First-principles data

r2SCAN+rVV10 run on BaSe3 [Aea2, #41] finished: formation energy = -1.20 eV/atom
r2SCAN run on Ti6CN2 [P4_2/mnm, #136], (1 0 1) surface plane finished: work function = 3.14 eV
r2SCAN run on Ag3Mg9Y [C2/m, #12] finished: phonon-limited resistivity at 300 K along the best direction in r2SCAN = 14.82 μΩ cm
r2SCAN with the coupling to phonons run on NbTiB2 [Amm2, #38] finished: Sommerfeld coefficient γ in r2SCAN = 5.08 mJ/(mol K²)